Simulation summary

ordered Hf0.8Ti0.2S1.2Se0.8 (#156), uniaxially strained by -1% along [1-100] | CAM-B3LYP | theoretical smallest direct gap: 3.386 eV
Sn2PtS4Se2 (#12), (100) biaxial strain, ε = -0.5% | HSE06+D3(BJ) | theoretical smallest direct gap: 1.907 eV